t-ZrO2:Al (P42/nmc) with 6.25% Al on the cation sublattice and 1.56% charge-compensating V_O on the O sublattice, no applied stress, one SQS realization with cell contents Zr30Al2O63 / r2SCAN (remark: not checked against measurements) / average ion-clamped dielectric constant ε_∞ 4.94
gas-phase reaction PH2(OEt) → PH + EtOH / ωB97M(2)//PBE0-D3(BJ) (remark: not checked against measurements) / reaction enthalpy ΔH_r at T = 298 K 224.9 kJ mol⁻¹